First-principles data

compound  symmetry  theory  incompressibility [GPa]
Ag2CuAsS4  I-42m  MACE-MPA-0 (machine-learned potential)  52
NaLaBi2O6  R3  SevenNet-0 (machine-learned potential)  74